Simulation summary

According to r²SCAN, the (1 1 1) face of Fe11B3 (#225) has a surface energy of 2.4 J/m^2.
At the r²SCAN level, O in an interstitial position in Nb5MoSb2 (#134) shows a change in total magnetization of the cell upon insertion of one O atom of 0.00 Bohr magnetons.
According to r2SCAN+U+rVV10, Ca5Mg4V6O24 (#98) has a total magnetic moment per atom of 0.0 μ_B/atom.
According to r²SCAN, the (1 0 -1) face of Y5GaTe4 (#15) has a non-dissociative NH3 adsorption energy with the r2SCAN functional of -1.08 eV.
According to HSE, W9TeO30 (P21/m) (no spin) has a theoretical density of 6.85 g/cm^3.
According to r2SCAN+U+rVV10, In2W2O7 (#14) has a calculated direct band gap of 1.34 eV.
According to r²SCAN, Hf2Ti19Al39 (#47) has a total magnetic moment per atom of 0.0 μ_B/atom.
According to HSE, SrHPO4 (P-1) has a HSE06 Fermi surface complexity factor for electrons of 1, a me* (HSE06, lightest direction) of 0.45 m0, a HSE06 electron effective mass along the heaviest direction of 0.50 m0, a smallest HSE06 direct gap between the first and second conduction bands near the band edge of 1.09 eV, an assured n-type complexity factor calculated with the HSE06 hybrid functional of 1 and an assured HSE06 electron DOS effective mass of 0.47 m0.
According to DFT-LDA, Ir2Pt2Zn (#166) has a calculated electronic band gap of 0.0 eV.
At the r2SCAN+rVV10 level, PtIr6Sb6Te4S6 (#1) shows a volume of 20 Å^3/atom.
At the r2SCAN+rVV10 level, LaCd3PSe3 (R3m) shows a B0 of 58 GPa.
At the r2SCAN+D4 level, Sb9Te (#164) shows an E_f of 0.0 eV per atom.
According to r²SCAN, Hf3In2B4 (C2/m) has an E_f of -0.7 eV per atom.
According to r²SCAN, Zn3AlAsSe3 (#20) has an E_f of -0.8 eV per atom.
At the r²SCAN level, Ta16Au3C8Sb3 (#44) shows a B0 of 207 GPa.
According to r²SCAN, ZnBeO2 (I-42d) has an E_f of -2.3 eV per atom.
At the r²SCAN level, RbLaO2 (#166) shows a B0 of 71 GPa.
According to r2SCAN+D4, Ga2GeSe4 (#164) has a theoretical density of 5.06 g/cm^3.
According to r2SCAN+rVV10, the (0001) surface of Ba6Cd2As2S5 (R-3m) has a surface energy of 0.7 J/m^2.
At the r2SCAN+U+rVV10 level, WMoO6 (#11) shows a volume of 12 Å^3/atom.
According to GGA-PBEsol, Ag4Cd2Al3 (R-3m) has a volume of 17 Å^3/atom.
At the r²SCAN level, Ti7Ta5Pd16 (P4mm) shows an E_f of -0.5 eV per atom.
At the r²SCAN level, K4Ta2Se9 (#13) shows an E_f of -1.1 eV per atom.
At the r2SCAN+rVV10 level, the (1 1 0) face of Ca4LaAsTe4 (#87) shows a surface energy of 0.6 J/m^2.